DFT results

| formula | case | functional | remark | result |
|---|---|---|---|---|
| heavily doped InGaZnO4 (R3m) in which 1.4×10²¹ strontium atoms per cm³ replace 11.1% of the zinc atoms | crystalline, separate Ga and Zn layers, periodic dopants (q = 0), undoped r2SCAN cell, w/o SOC | HSE06 on r2SCAN geometries | not checked against measurements | doped-to-undoped conduction band velocity ratio at the filling level for one electron per dopant, corrected for supercell band folding 1; unfolded CB spectral weight at EF assuming 1 e⁻ per dopant 95 %; relative Sr weight in conduction-band states at the one-electron-per-dopant filling level 0.4 %; projected weight of the undoped conduction band on the atom to be replaced, at the level one electron per dopant would reach 0.9 % |
| Si3Ge in the P-4m2 structure with 3.12% substitution of Ge by Pb (3.8×10²⁰ cm⁻³) | ordered alloy, periodic dopants in charge state q = 0, undoped lattice parameters from r2SCAN, w/o SOC | HSE06 on r2SCAN geometries | not checked against measurements | doped-to-undoped conduction band velocity ratio at the filling level for one electron per dopant, corrected for supercell band folding 1.01; unfolded CB spectral weight at EF assuming 1 e⁻ per dopant 99 %; relative Pb weight in conduction-band states at the one-electron-per-dopant filling level 2.0 %; projected weight of the undoped conduction band on the atom to be replaced, at the level one electron per dopant would reach 1.3 % |
| AlAs (F-43m) with a substitutional germanium concentration of 1.4×10²¹ cm⁻³ (6.25% of the arsenic sublattice) | neutral dopants in a periodic supercell, undoped r2SCAN lattice parameters, without SOC | HSE06 on r2SCAN geometries | not checked against measurements; the mass is rough, as the band is strongly mixed | Fermi-surface band velocity as a fraction of the undoped band's, corrected for folding by the dopant superlattice 1.05 |
| C_P-doped InAlP2 (P-4m2) at 6.25% site fraction, 1.4×10²¹ C/cm³ | ordered alloy, periodic dopants in charge state q = 0, undoped lattice parameters from r2SCAN, w/o SOC | HSE06 on r2SCAN geometries | not checked against measurements | Fermi-surface band velocity as a fraction of the undoped band's, corrected for folding by the dopant superlattice 0.98; unfolded spectral weight at the Fermi level 97 %; projection of the band onto C atoms at the Fermi surface 4.4 %; fraction of the band on the replaced host atom prior to doping, at the Fermi surface 4.8 % |
| Pb-substituted 4H-SiC (P63mc, 2.78% of Si atoms replaced, dopant density 1.3×10²¹ cm⁻³) | dopants: neutral and periodic, site: hexagonal, neighbors: 4 C, lattice: undoped r2SCAN, site symmetry: 3m, SOC: off | LAK on r2SCAN geometries | not checked against measurements; another form is close in energy, and other methods may prefer it | doped-to-undoped conduction band velocity ratio at the filling level for one electron per dopant, corrected for supercell band folding 0.99; unfolded CB spectral weight at EF assuming 1 e⁻ per dopant 92 %; relative Pb weight in conduction-band states at the one-electron-per-dopant filling level 1.9 %; projected weight of the undoped conduction band on the atom to be replaced, at the level one electron per dopant would reach 1.9 % |
| 2H-phase MoTe2 (P63/mmc) with 2.08% S-for-Te substitution (dopant concentration 5.4×10²⁰ cm⁻³) | bulk layered compound, periodic impurities in the neutral charge state, lattice vectors from r2SCAN+rVV10 before doping, SOC off | r2SCAN on r2SCAN+rVV10 geometries | not checked against measurements | doped-to-undoped conduction band velocity ratio at the filling level for one electron per dopant, corrected for supercell band folding 0.98; unfolded CB spectral weight at EF assuming 1 e⁻ per dopant 87 %; relative S weight in conduction-band states at the one-electron-per-dopant filling level 0.3 %; projected weight of the undoped conduction band on the atom to be replaced, at the level one electron per dopant would reach 0.5 % |
| heavily doped InGaZnO4 (R3m) in which 1.4×10²¹ scandium atoms per cm³ replace 11.1% of the zinc atoms | crystalline, separate Ga and Zn layers, periodic dopants (q = 0), undoped r2SCAN cell, w/o SOC | TASK on r2SCAN geometries | not checked against measurements | Fermi-surface band velocity as a fraction of the undoped band's, corrected for folding by the dopant superlattice 0.99; unfolded spectral weight at the Fermi level 98 %; projection of the band onto Sc atoms at the Fermi surface 0.7 %; fraction of the band on the replaced host atom prior to doping, at the Fermi surface 0.8 % |
| bulk CdTe (F-43m) in which 6.25% of the tellurium sites are occupied by bromine (impurity density 9.0×10²⁰ cm⁻³) | periodic impurity array (q = 0), undoped r2SCAN+rVV10 latt. params., w/o SOC | r2SCAN | not checked against measurements | Fermi-surface band velocity as a fraction of the undoped band's, corrected for folding by the dopant superlattice 0.98; unfolded spectral weight at the Fermi level 77 %; projection of the band onto Br atoms at the Fermi surface 3.7 %; fraction of the band on the replaced host atom prior to doping, at the Fermi surface 2.8 % |
| bulk InSb (F-43m) in which 6.25% of the indium sites are occupied by beryllium (impurity density 9.0×10²⁰ cm⁻³) | periodic impurity array (q = 0), undoped r2SCAN+rVV10 latt. params., w/o SOC | r2SCAN | not checked against measurements | Fermi-surface band velocity as a fraction of the undoped band's, corrected for folding by the dopant superlattice 0.97; unfolded spectral weight at the Fermi level 97 %; projection of the band onto Be atoms at the Fermi surface 0.8 %; fraction of the band on the replaced host atom prior to doping, at the Fermi surface 1.4 % |
| heavily F-doped α-Ga2O3 (R-3c), [F] = 6.5×10²⁰ cm⁻³ (1.04% of O sites) | neutral dopants in a periodic supercell, undoped r2SCAN lattice parameters, without SOC | r2SCAN | not checked against measurements | Fermi-surface band velocity as a fraction of the undoped band's, corrected for folding by the dopant superlattice 1; unfolded spectral weight at the Fermi level 99 %; projection of the band onto F atoms at the Fermi surface 0.4 %; fraction of the band on the replaced host atom prior to doping, at the Fermi surface 0.5 % |
| GaAlAs2 in the P-4m2 structure with 3.12% substitution of As by Se (6.8×10²⁰ cm⁻³) | ordered alloy, periodic dopants in charge state q = 0, undoped lattice parameters from r2SCAN, w/o SOC | LAK on r2SCAN geometries | not checked against measurements | Fermi-surface band velocity as a fraction of the undoped band's, corrected for folding by the dopant superlattice 0.99; unfolded spectral weight at the Fermi level 95 %; projection of the band onto Se atoms at the Fermi surface 2.8 %; fraction of the band on the replaced host atom prior to doping, at the Fermi surface 1.1 % |
| 3C-SiC (F-43m) with V on 3.12% of the C sites (1.5×10²¹ cm⁻³) | periodic array of neutral dopants, at the undoped r2SCAN lattice, site symmetry 3m, no spin-orbit coupling | HSE06 on r2SCAN geometries | not checked against measurements | doped-to-undoped conduction band velocity ratio at the filling level for one electron per dopant, corrected for supercell band folding 0.83; unfolded CB spectral weight at EF assuming 1 e⁻ per dopant 67 %; relative V weight in conduction-band states at the one-electron-per-dopant filling level 16 %; projected weight of the undoped conduction band on the atom to be replaced, at the level one electron per dopant would reach 0.9 % |